First-principles data

ordered Mg₀.₄Cd₀.₄Hg₀.₂Se₀.₂Te₀.₈ in C2, No. 5; r2SCANh (remark: doubtful: it includes the strain energy of another functional's geometry); energy of mixing from Cd4HgSeTe4 and Mg4HgSeTe4 in the I-4 structure 0.240 meV/atom